First-principles data

Al2GaBAs4 (P-42m) / DFT (LDA) / mean atomic volume: 19.9 Å³/atom
CsRbMnH6 (F-43m, #216) / DFT-PBEsol / mean atomic volume: 18.0 Å³/atom
Zr11VO24 (Pmm2, #25), +3% biaxial strain in (001), no Poisson relaxation / CHGNet 0.3.0+D3(BJ) (machine-learned potential) / strain energy: 29.57 meV/atom / average in-plane normal stress (+ tensile, − compressive): 13.13 GPa
FeCo4 (I4/mmm, #139), uniaxial [100] strain of -1% / DFT-PBEsol / cell parameter along the c axis: 17.65 Å / density: 9.226 g/cc / mean nearest-neighbor separation: 2.422 Å / smallest first-neighbour distance of cobalt: 2.420 Å / maximum first-shell Co–neighbour separation r_max: 2.512 Å / mean lateral strain ε_lat: 0.269 %